First-principles data

According to DFT-PBEsol, Ag4SiGeS6 [P1] (+2% uniaxial strain along [100], other dimensions held) has a hole mass (harmonic mean over directions) of 0.426 m_e, an energy relative to the unstrained cell of 2.173 meV/atom and a uniaxial stress, positive in tension of 1.754 GPa.
According to HISS, CaPd2GeSi [P4/nmm] has a volume of 18 Å³ per atom.
According to DFT-r2SCAN, trigonal LiMnIrO6 [P-31c] (remark: doubtful: the average over energy may be far from the value at the Fermi level itself, and can even change the other way) has a density of states within about 0.4 eV of the Fermi level of 0.370 states/eV per atom and a spin polarisation near the Fermi level of -50.90 %.
According to AM05, Ca2SSe [I-42d] has a calculated smallest direct gap of 3.579 eV.
At the optB88-vdW level, rammelsbergite (NiAs2) [Pnnm] (+1.5% biaxial strain in the (001) plane) shows a density of states within about 0.2 eV of the Fermi level of 0.414 states/eV per atom.
At the DFT-PBEsol level, hexagonal bismuth oxide (Bi2O3) [P63mc] shows a hole mass (harmonic mean over directions) of 2.917 m_e.
At the r2SCAN+rVV10 level, cubic CoCuSb [F-43m] shows a density of states within about 0.2 eV of the Fermi level of 0.876 states/eV per atom and a mean Fermi velocity of 4.637 10⁵ m/s.
According to DFT-r2SCAN, trigonal ZrTiVN3 [P-3m1] (P-3m1-type order, 0% pairs of dissimilar atoms) has a formation energy of -1.6 eV per atom.
At the DFT (LDA) level, Hg2Al3GaTe8 [C2] (remark: doubtful: it includes the strain energy of another functional's geometry) shows a formation energy of -0.3 eV per atom.
At the HSE06+D3 level, monoclinic HfSn2S2Se4 [Cm] (+0.8% strain applied along the [010] axis) shows a calculated band gap of 1.3 eV.
According to DFT-PBEsol, In2Cu2BiSb [P-4m2] has a volume of 22 Å³ per atom.
At the WC level, tetragonal MnFe5Pt2 [I4/mmm] shows a density of states within about 0.2 eV of the Fermi level of 1.300 states/eV per atom, a spin polarisation near the Fermi level of -21.73 % and a largest spin moment on one atom of 2.687 μB.